Simulation summary

We ran r²SCAN+rVV10 on AgTeAt (C2/m) and found that its volume per atom is 33.0 Å^3/atom.
When the Sc-Ti-Ni compound Sc2TiNi9 (P4/mmm) is calculated with DFT (r2SCAN), the volume per atom is 12.0 Å^3/atom.
We ran DFT (r2SCAN) on the Mn-Pd-Al compound Mn3Pd12Al (P4/mmm) and found that its volume per atom is 14.8 Å^3/atom.
When calcium silicide (Ca3Si4) (P63/m) is calculated with DFT (r2SCAN), the volume per atom is 22.3 Å^3/atom.
When La3RhGe (Pnma) is calculated with DFT (r2SCAN), the volume per atom is 29.1 Å^3/atom.
When LaGdO2Cl2 (P4mm) is calculated with DFT (r2SCAN), the volume per atom is 18.6 Å^3/atom.
When yttrium niobium carbide (YNbC2) (R-3m) is calculated with DFT (r2SCAN), the volume per atom is 13.2 Å^3/atom.
We ran DFT (r2SCAN) on Ti2Ta4W (P-1) and found that its volume per atom is 17.4 Å^3/atom.
When gallium protactinium bromide (GaPaBr6) (C2/m) is calculated with r²SCAN+rVV10, the volume per atom is 35.0 Å^3/atom.
When the Ti-Ta-Ir compound TiTa2Ir3 (Cmmm) is calculated with DFT (r2SCAN), the volume per atom is 15.5 Å^3/atom.
We ran DFT (r2SCAN) on MnAg4Au3 (C2/m) and found that its volume per atom is 17.2 Å^3/atom.
We ran DFT (r2SCAN) on TlLuSiS4 (P212121) and found that its volume per atom is 24.5 Å^3/atom.